ordered Hf0.5Zr0.5Ni in Amm2 was studied in r²SCAN, where its bare intraband plasma frequency ħω_p equals 3.72 eV, its lowest of the three principal unscreened plasma energies equals 3.36 eV, its lowest-energy plasmon equals 15.67 eV, its localised surface plasmon Q factor (−ε_1/ε_2) for 633 nm light equals 0.02, its α_s (opaque sample) equals 41 % and its visible light transmittance of a 10 nm film equals 23 %.